First-principles data

Formula	Space group	Method	Remark	Theoretical band gap [eV]	measured
tetragonal Bi2O3	P-42_1c, no. 114	r²SCANh	-	2.8	band gap 2.58 eV (β, indirect)
hexagonal Sn8In3Ir9K3	P-6m2, no. 187	r²SCAN+rVV10	-	0.0	-
trigonal Pa2Th2O9	P-3m1, no. 164	HSE	-	4.7	-
cubic HfSe2O6	Pa-3, no. 205	HSE	-	6.0	-
NaDyO2	R-3m	HSE	4f levels left out	6.0	-
triclinic Ta2Sr2Rb3Cs2O8F3	P-1, no. 2	DD-RSH-CAM with spin-orbit coupling	-	7.8	-
La3Sc2Si3O9N3	R-3c	HSE	-	2.6	-
tetragonal SrNa2TeI2	P4/nmm, no. 129	HSE	-	2.5	-